First-principles data

When a (100) film of RhCo2Pt (about 7 Å thick) is calculated with HISS, the calculated band-gap energy is 0.0 eV.
When ScCr2Te4 (#12) is calculated with PBEsol+SOC, the magnetic moment per atom is 1.0 μB/atom.
When Zn substituting for Au (site 2 of 4) in Pt2PdAu9 (P4/mmm) (1 in 18) is calculated with AM05 (remark: doubtful: it includes the strain energy of another functional's geometry), the ΔE_sub is -1.1 eV.
When NaAlSn2O6 (#146) is calculated with SevenNet-0 (machine-learned potential), the Voigt–Reuss–Hill shear modulus is 70.82 GPa, the Hill Young's modulus E_H is 182.2 GPa, the elastic stiffness c11 is 247.8 GPa, the elastic stiffness c12 is 112.7 GPa, the elastic stiffness c13 is 84.61 GPa and the elastic stiffness c33 is 227.2 GPa.
We ran r²SCAN on a neutral Ti antisite on the Ta site (site 1 of 3) in Ta3TiV2C6 (#156) (48-atom cell) and found that its average displacement of first-nearest-neighbor atoms away from the defect site is -0.016 Å and its maximum change in position of a host atom is 0.073 Å.
We ran HSE06 on a substitutional In impurity at the Mg site in MgC2 (#136) (1 in 16) (remark: doubtful: it includes the strain energy of another functional's geometry) and found that its ΔE_sub is 3.4 eV.
When Hf3Ru4In (#12) is calculated with PET-OMat-S (machine-learned potential), the volume per atom is 17 Å3/atom.
We ran r²SCAN on the (11-20) surface of Pb3CdS2Se2 (R-3m) (10.4 Å film) and found that its γ_surf is 0.4 J/m2.
When CsRbK2Pt2Te4 (C2) is calculated with SOGGA11, the bulk modulus is 15 GPa.
When TaW2Mo5 (#139) is calculated with PET-OMAD-S (machine-learned potential), the volume per atom is 16 Å3/atom.
When the (001) surface of Al2VO5 (Cmcm) (4.8 Å film) is calculated with PBEsol, the γ_surf is 1.7 J/m2.
When La3Ni2N3P2(100) surface (#139) (7.5 Å film) is calculated with r2SCAN+rVV10, the DOS within ~0.2 eV of E_F is 0.495 states/eV per atom.
We ran r²SCAN on Ba9Ga4(101) surface (#87) (10.4 Å film) and found that its mean nearest-neighbour distance is 3.408 Å, its film thickness (nucleus to nucleus) is 9.113 Å and its smallest interatomic separation is 3.305 Å.
We ran HSE06 on W2Mo5(101) surface (#139) (9.3 Å film) and found that its WF is 3.8 eV.
We ran HSE06 on Ca2PdAu(010) surface (#11) (8.9 Å film) and found that its calculated band-gap energy is 0.0 eV.
When BaIn2Ga2 (I4/mmm) is calculated with r²SCAN, the DOS within ~0.2 eV of E_F is 0.219 states/eV per atom.
We ran r2SCAN+SOC on Ir4Rh(110) surface (#87) (4.3 Å film) (remark: doubtful: it includes the strain energy of another functional's geometry) and found that its γ_surf is 3.3 J/m2.
We ran HSE06 on Au5Ag4In3 (#8) (remark: doubtful) and found that its DOS within ~0.4 eV of E_F is 0.216 states/eV per atom.
When Pb5SnSe5S (#6) is calculated with r²SCAN, the harmonic mean of the directional hole effective masses is 0.117 mₑ and the ΔH_mix relative to Pb5SnS6 (P2/m) and Pb5SnSe6 (P2/m) is 3.596 meV atom⁻¹.
When PdFeOTe (#129) is calculated with CHGNet 0.3.0 (machine-learned potential) (remark: doubtful: it relaxed to a cell whose proportions differ from the given one's by over 8%), the volume per atom is 18 Å3/atom.
We ran PBEsol on a neutral H interstitial in Zr6RhAl2 (P-62m) (27-atom cell) and found that its DOS within ~0.4 eV of E_F is 0.938 states/eV per atom.
We ran r²SCAN on ZrAuZn2 (#216) and found that its heat of formation is -0.4 eV per atom.
When Ta substituting for Sc in Sc2WRh9 (P4/mmm) (1 in 8) is calculated with r²SCAN, the ΔE_sub is -0.1 eV.
We ran HISS on a (11-20) film of Ga3AlPSb3 (about 8 Å thick (on the ordered crystal's own axes), with Bi for the outermost Sb) and found that its calculated E_g^dir is 1.787 eV.
We ran HSE06 on MgZrSe2 (P63/mmc) and found that its electron band mass is 0.54 mₑ.
We ran HSEsol on a two-dimensional structure of HfS2 (#166) (2 layers) and found that its valence band maximum below the vacuum level is 7.0 eV.
We ran HISS on LiScIrSb (#216) and found that its calculated E_g^dir is 1.684 eV and its harmonic mean of the directional hole effective masses is 0.252 mₑ.
When neutral B at an interstitial site in Ni5Si (#59) (24-atom cell) is calculated with HSE06, the DOS within ~0.4 eV of E_F is 0.277 states/eV per atom, the spin polarisation of the electronic states near the Fermi level is -13.20 %, the net spin magnetic moment per cell is 10.55 μB and the largest local spin magnetic moment μ_spin is 0.865 μB.
When a neutral Bi antisite on the Mg site (site 1 of 3) in Mg5Y6Bi (#71) (24-atom cell, from the pure elements) is calculated with r2SCAN+SOC (remark: doubtful: it includes the strain energy of another functional's geometry), the ΔE_f is -1.4 eV.
We ran AM05 on CaPdAlSi2 (#119) and found that its DOS within ~0.4 eV of E_F is 0.213 states/eV per atom.
We ran r²SCAN on a substitutional In impurity at the Au site (6-fold site) in Ni3Au3Te8 (#166) (1 in 6) and found that its length of lattice vector a is 7.865 Å, its lattice parameter c is 19.94 Å, its mean dopant-site bond length (CN = 6) is 2.931 Å and its atomic volume change ΔΩ/Ω_0 is 1.410 %.
We ran PBEsol on a neutral Ir antisite on the Cu site in Ir7Cu (#225) (32-atom cell) and found that its DOS within ~0.4 eV of E_F is 1.012 states/eV per atom.